DFT results

## GaSb (F-43m) with Si on 1.56% of the Sb sites (2.7×10²⁰ cm⁻³), periodic array of neutral dopants, at the undoped r2SCAN+rVV10 lattice, no spin-orbit coupling
LAK on r²SCAN geometries results
remark: not checked against measurements
distance of E_F below the VB edge (undoped host, equal number of holes, jellium countercharge): 0.164 eV

## 2H-MoTe2 (P63/mmc) with V on 3.12% of the Mo sites (4.1×10²⁰ cm⁻³), bulk layered crystal, periodic array of neutral dopants, at the undoped r2SCAN+rVV10 lattice, no spin-orbit coupling
LAK on r²SCAN+rVV10 geometries results
remark: not checked against measurements; the sampled k-points may miss some valleys
distance of E_F below the VB edge (undoped host, equal number of holes, jellium countercharge): 0.106 eV

## SiGe (space group F-43m) doped with 3.7×10²⁰ cm⁻³ Zn occupying 1.56% of the Si sublattice, ordered alloy, neutral dopants in a periodic supercell, undoped r2SCAN lattice parameters, without SOC
r²SCAN results
remark: not checked against measurements
energy of the VBM above the Fermi level for the undoped host at the same hole concentration, assuming rigid bands: 0.296 eV
DOS(E_F) of the pristine host under equivalent rigid-band hole doping: 4e+21 per eV per cm³

## Cd-substituted AlP (F-43m, Al-site dopant fraction 6.25%, dopant concentration 1.5×10²¹ cm⁻³), periodically repeated neutral dopants, lattice constants fixed at the undoped r2SCAN values, no SOC
LAK on r²SCAN geometries results
remark: not checked against measurements
energy of the VBM above the Fermi level for the undoped host at the same hole concentration, assuming rigid bands: 0.206 eV
DOS(E_F) of the pristine host under equivalent rigid-band hole doping: 1.1e+22 per eV per cm³

## GaAlAs2 (P-4m2) with Cd on 12.5% of the Al sites (1.4×10²¹ cm⁻³), ordered alloy, periodic array of neutral dopants, at the undoped r2SCAN lattice, no spin-orbit coupling
r²SCAN results
remark: not checked against measurements
energy difference between the valence band edge and the Fermi level (E_v − E_F): 0.236 eV
ε_c − ε_F: 1.563 eV

## InSb (F-43m) with Mg on 6.25% of the In sites (9.0×10²⁰ cm⁻³), periodic array of neutral dopants, at the undoped r2SCAN+rVV10 lattice, no spin-orbit coupling
HSE06 on r²SCAN geometries results
remark: not checked against measurements
distance of E_F below the VB edge (undoped host, equal number of holes, jellium countercharge): 0.316 eV

## GaP (F-43m) with Mg on 6.25% of the Ga sites (1.5×10²¹ cm⁻³), periodic array of neutral dopants, at the undoped r2SCAN lattice, no spin-orbit coupling
TASK on r²SCAN geometries results
remark: not checked against measurements
energy difference between the valence band edge and the Fermi level (E_v − E_F): 0.309 eV
ε_c − ε_F: 2.692 eV

## SiGe (space group F-43m) doped with 7.3×10²⁰ cm⁻³ Zn occupying 3.12% of the Ge sublattice, ordered alloy, neutral dopants in a periodic supercell, undoped r2SCAN lattice parameters, without SOC
HSE06 on r²SCAN geometries results
remark: not checked against measurements
distance of E_F below the VB edge (undoped host, equal number of holes, jellium countercharge): 0.454 eV